Calculated properties

Au2BiSn in P-6m2 / PBEsol (remark: without LO-TO splitting) / highest zone-center phonon frequency 155 cm-1
AsAuSr in P63/mmc, -3% biaxial strain in the (10-10) plane / PET-OMat-S (machine-learned potential) (remark: without LO-TO splitting) / highest zone-center phonon frequency 163 cm-1
ordered GaTe0.5Se0.5, 2D slab, -0.5% biaxial strain in its plane / PET-OMat-S (machine-learned potential) (remark: without LO-TO splitting) / highest zone-center phonon frequency 279 cm-1
CuPt-ordered Ga0.5Al0.5As in R3m / PET-OMAD-S+D3(BJ) (machine-learned potential) (remark: without LO-TO splitting) / highest zone-center phonon frequency 364 cm-1
ordered Ge0.625Si0.375 in P3m1, -2.4% uniaxial strain along [11-20] / CHGNet 0.3.0 (machine-learned potential) (remark: without LO-TO splitting) / highest zone-center phonon frequency 410 cm-1
GePt2SiTi2 in P-4m2 / r2SCAN (remark: without LO-TO splitting) / highest zone-center phonon frequency 343 cm-1
Ag2Se in Pn-3m / r2SCAN (remark: without LO-TO splitting) / highest zone-center phonon frequency 265 cm-1
TaTiWC3 in I4mm / PET-OMat-S (machine-learned potential) (remark: without LO-TO splitting) / highest zone-center phonon frequency 690 cm-1